Compound	Space group	System	Functional	Remark	Result
NbCoPd	Imm2, No. 44	-	AM05	doubtful: it includes the strain energy of another functional's geometry	E_form -0.17 eV/atom
gamma-Ge3N4	Fd-3m	+2% uniaxial strain along [001]	r2SCAN meta-GGA	-	wavenumber of the lowest-lying optical phonon at the Brillouin zone centre (negative if imaginary) 147.6 cm^-1
MgLa2GeO6	R-3	at 10 GPa	PBE0	-	wavenumber of the lowest-lying optical phonon at the Brillouin zone centre (negative if imaginary) 41.84 cm^-1
GeSn6C	P3m1, No. 156	(0001)-plane biaxial strain: -1.2%	DFT (PBEsol)	-	DOS within ~0.2 eV of EF 0.333 states/eV per atom; strain energy 2.356 meV/atom; mean in-plane normal stress in the tension-positive convention -1.178 GPa
AlAu2Cu9	P-3m1, No. 164	-	r2SCAN meta-GGA	-	crystal density 10.76 g/cm^3; ⟨dNN⟩ 2.582 Å; unit-cell parameter a 5.248 Å; lattice constant c 6.424 Å; mean bond length at the Au site for 12-fold coordination 2.639 Å; mean bond length at the Al site for 12-fold coordination 2.595 Å
HgAlSBr	P3m1	on the lattice of HgAlSCl	r2SCAN+D3(BJ)	-	wavenumber of the lowest-lying optical phonon at the Brillouin zone centre (negative if imaginary) 24.37 cm^-1
CrAlSe3	Cmc2_1, No. 36	-	DFT-LDA	doubtful: it includes the strain energy of another functional's geometry	E_form -0.62 eV/atom
B5P2As2Sb	Imm2, No. 44	-	AM05	doubtful: it includes the strain energy of another functional's geometry	E_form -0.05 eV/atom